At the PBEsol level, RbLiCdTe₂ (I-4m2) shows a long-wavelength refractive index (mean over directions) of 2.486.

At the PBEsol level, AlVO₄ (Cmcm) shows a long-wavelength refractive index (mean over directions) of 2.035.

At the PBEsol level, Al3PAs2 (Imm2) shows a long-wavelength refractive index (mean over directions) of 3.023.

According to PBEsol, Mg₆ZnO₇ (R-3m) has a long-wavelength refractive index (mean over directions) of 1.843 and a birefringence (extraordinary less ordinary index) of -0.013.